Calculated properties

a-(SiO2)0.71(CaO)0.29
functional: DFT (r2SCAN)
remark: a learned potential made the glass
static dielectric constant: 6.407

amorphous Ti63Hf27Mg10 oxide
functional: DFT (r2SCAN)
remark: a learned potential made the glass
static dielectric constant: 24.574

a-Sb36Te31Se33 (at.%)
functional: r2SCAN+rVV10
remark: a learned potential made the glass
static dielectric constant: 35.8

a-Al0.49Si0.34La0.17O1.48N0.13
functional: DFT (r2SCAN)
remark: a learned potential made the glass
static dielectric constant: 10.161

a-(In2O3)0.379(SiO2)0.359(WO3)0.262
functional: DFT (r2SCAN)
remark: a learned potential made the glass
static dielectric constant: 11.155

a-Ge24As7Te29Se40 (at.%)
functional: DFT (r2SCAN)
remark: a learned potential made the glass
static dielectric constant: 13.877

a-(Ta2O5)0.55(HfO2)0.45
functional: DFT (r2SCAN)
remark: a learned potential made the glass
static dielectric constant: 19.501

a-(Al2O3)0.905(HfO2)0.095
functional: DFT (r2SCAN)
remark: a learned potential made the glass
static dielectric constant: 8.562

a-Ga2O3–In2O3–SnO2 (25.8 mol% Ga2O3, 25.8 mol% In2O3, 48.5 mol% SnO2)
functional: DFT (r2SCAN)
remark: a learned potential made the glass
static dielectric constant: 15.233

a-(HfO2)0.734(Lu2O3)0.215(Al2O3)0.051
functional: DFT (r2SCAN)
remark: a learned potential made the glass
static dielectric constant: 16.943

a-Ge14Te86 (at.%)
functional: r2SCAN+rVV10
remark: a learned potential made the glass
static dielectric constant: 37.8

amorphous Nb49La38Ti13 oxide
functional: DFT (r2SCAN)
remark: a learned potential made the glass
static dielectric constant: 20.385